Computed values

crystal, space group, case, method, remark, result
amorphous In-Zn-O with In:Zn = 1:3, -, "12 O atoms (those within 4 Å of the defect) at interstitial H (charge -1; as H on metal; nearest metals Zn at 1.6 Å, Zn at 1.7 Å, Zn at 2.7 Å, In at 2.9 Å and Zn at 3.2 Å)", DFT (r2SCAN), "not checked against measurements; a learned potential made the glass; usually not the lowest form at this charge; includes a lasting rearrangement of the glass; without the cell's charged background, about 0.2 eV higher per unit of positive charge", mean initial-state O 1s binding-energy shift (relative to the same atoms without the defect) -0.06 eV
NV₂, P-31m, "Sb diffusion by exchange with a vacancy, replacing vanadium, with a vanadium-site vacancy as its partner", RPBE on r²SCAN geometries, not checked against measurements; the host rearranges differently round the pair and the lone vacancy, solute-vacancy binding energy (positive if they attract) 2.04 eV
reaction Co(CO)* → Co* + CO* on Si-terminated CoSi2(111) precovered with 2.7 Co per nm², -, A = 1.12 nm², optB88-vdW//rev-vdW-DF2, "the same calculation in rev-vdW-DF2 missed its lab check on clean surfaces' barriers; only an estimate, as no saddle converged", "energy of the transition state less that on the clean surface, both relative to the gas -0.18 eV"
one Br-for-Al substitution 5.7 Å deep in NiAl(100) with Al termination, -, -, rev-vdW-DF2, -, height of Br above the clean surface's top atoms -5.65 Å; displacement of Br from the lattice site 0.08 Å; distance from Br to the nearest Ni 2.61 Å; distance from Br to the nearest Al 2.92 Å; Bader charge of Br -0.47 e; largest displacement of a host atom 0.20 Å
the reaction MoO2(acac)2* → MoO2(CH3C(O)CC(CH3)O)(acac)* + H* on Mo(110) precovered with 14.3 Al per nm², -, "1.75 nm² cell, acac: acetylacetonate", rev-vdW-DF2, "the barrier may be too high, as the path starts above the reactants' lowest state", C-H distance in the transition state (breaking bond) 1.42 Å; magnitude of the transition state's imaginary frequency (rigid slab) 723 cm-1; net Bader charge on the adsorbate in the transition state -4.77 e; zero-point correction to the forward barrier -0.16 eV
amorphous In-Ga-O with In:Ga = 1:5, -, "O atom (neighbours Ga at 1.82 Å (which has 4 O), Ga at 1.97 Å (5 O), In at 2.19 Å (5 O)), no defects, quench #4, broadening = 1 eV, energy calibrated to expt. ZnO peak", r²SCAN with half a core hole, not checked against measurements; a learned potential made the glass, peak cross-section of the O K-edge absorption (1st of 4 peaks) 0.75 Mb; peak cross-section of the O K-edge absorption (2nd of 4 peaks) 1.15 Mb; peak cross-section of the O K-edge absorption (3rd of 4 peaks) 0.99 Mb; peak cross-section of the O K-edge absorption (4th of 4 peaks) 0.47 Mb
aqueous oxidation of the Si-H bond of Si(OSiH3)(SiH3)2-H (a cluster model of silicon's native oxide) by peracetic acid with HF, -, "3 additional explicit water molecules, 1 M preassociated etchant, stepwise oxidation", ωB97M-V/SMD//B3LYP-D4, this method missed its lab check; the change with temperature is unreliable, "Gibbs energy barrier at 80 °C (largest rise from the reactants or any minimum reached first) 121.1 kJ/mol; log10 of the Eyring rate per bond in s⁻¹ (80 °C, 1 mol/L of preassociated etchant) -5.1"
"thermal ALD of Rh from Rh(MeCp)(1,3-chd) and N₂H₄ (precursor first) on Rh(211)", -, "doses: 10 Pa for 2 s then 100 Pa for 10 s, with 5 s purges, chd: 1,3-cyclohexadiene", a mean-field microkinetic model on rev-vdW-DF2 (worse than guessing on published processes), "this model missed its lab check; every site acts as a step edge in the model; the precursor already loosens a ligand as it lands; the model has no sink for the precursor's carbon, so any that stays limits growth; no growth of Rh; that may be false, as this functional puts deposition too far uphill; not yet steady; a gap in growth may be false, as a full layer can jam in the model", net Rh growth per cycle (200 °C) 0.050 atoms/nm²
4H-CSi, P6₃mc, "As atom occupying a Si lattice site next to a Si vacancy, minimum-energy configuration at every charge state", DFT (r2SCAN), not checked against measurements, "relaxation volume (charge -2, Fermi level at the valence band top) 5.8 Å³; relaxation volume (charge -2, Fermi level at the conduction band bottom) 5.1 Å³; slope of the formation energy with tensile biaxial strain in the (001) plane (charge -2, Fermi level at the valence band top) -73 meV/%; slope of the formation energy with tensile strain under uniaxial stress along [100] (charge -2, Fermi level at the valence band top, minimum over orientations) -59 meV/%; slope of the formation energy with tensile strain under uniaxial stress along [100] (charge -2, Fermi level at the valence band top, maximum over orientations) -8 meV/%"
amorphous In-Ga oxide (In:Ga = 1:2), -, "In atom (bonded to 6 O; 2.15 Å from the defect) at an O vacancy (charge +2; the missing O was bonded to 1 In and 2 Ga; nearest metals Ga at 2.1 Å, In at 2.1 Å, Ga at 2.2 Å, Ga at 2.6 Å and Ga at 3.4 Å)", DFT (r2SCAN), "such values missed their lab check, which had only other elements; a learned potential made the glass", quadrupole coupling C_Q of ¹¹⁵In -118 MHz; field-gradient asymmetry η 0.74
amorphous Ga-Zn-O with Ga:Zn = 5:1, -, "O atom (bonded to 2 Ga and 1 Zn; 3.45 Å from the defect) at an O vacancy holding one H (charge -1; as H on metal; the missing O was bonded to 3 Ga; nearest metals Ga at 1.6 Å, Ga at 1.7 Å, Ga at 2.2 Å, Ga at 3.2 Å and Ga at 3.3 Å)", DFT (r2SCAN), "such values missed their lab check; a learned potential made the glass; metals trap two of the electrons; the sign means little, as η is near 1", quadrupole coupling C_Q of ¹⁷O -4.57 MHz; field-gradient asymmetry η 0.97
V_As near the interface of coherently strained Al₀.₂₅Ga₀.₇₅As on GaAs(001), -, "6.4 Å into the GaAs from interface 1, site bonded to 4 Ga", HISS, one site in one model; a metastable level in HSE06; the defect moves or rebonds away from this site; not converged with the cell's size; the same calculation in HSE06 missed its lab check, transition level above valence band of GaAs (-1/-2) 1.26 eV; transition level above valence band of GaAs (-2/-3) 0.81 eV